Task: estimate the DFT-LDA result for perovskite BaTiO3:K,Nb with 4 K_Ba and 4 Nb_Ti per 8 formula units (one quasi-random cell, stress-free) (remark: not checked against measurements).
Answer: ΔEf w.r.t. 0.5 BaTiO3 + 0.5 KNbO3 (both perovskite) 53.6 meV per formula unit